Calculated properties

We ran DD-r2SCANH with spin-orbit coupling on the barium lead mercury fluoride BaPbHgF6 (space group Imm2) and found that its E_g^dir − E_g (DD-r2SCANH) is 0.53 eV. When the sodium calcium oxide Na2CaO2 (space group Cc) is calculated with DD-r2SCANH, the E_g^dir − E_g (DD-r2SCANH) is 0.11 eV. When AlO8RbTe2 (space group C2/m) is calculated with DD-r2SCANH with spin-orbit coupling, the E_g^dir − E_g (DD-r2SCANH) is 0.17 eV. We ran DD-r2SCANH with spin-orbit coupling on rhombohedral Cl3CsGe (space group R3m) and found that its E_g^dir − E_g (DD-r2SCANH) is 0.00 eV.